Calculated properties

* B-Nb$_{2}$O$_{5}$ [#15], N-for-O substitution (NO), on the 8f site with 2 Nb neighbours at a mean 1.94 Å: r2SCAN (remark: this charge state isn't settled) minimum N–O interatomic distance in charge state +7 1.20 angstrom, N displacement from the ideal lattice site, charge state +7 2.74 angstrom, minimum N–O interatomic distance in charge state +5 1.22 angstrom, N displacement from the ideal lattice site, charge state +5 1.78 angstrom, minimum N–O interatomic distance in charge state +2 1.29 angstrom, N displacement from the ideal lattice site, charge state +2 0.81 angstrom